two-dimensional NbOF2 monolayer with the NbOI2-type lattice, PE phase, fixed FE cell by DFT (LDA) (remark: not checked against measurements; rough, as the gap is nearly or fully closed; it has no polar well) → energy relative to the polar form 0.0 meV per 8-atom cell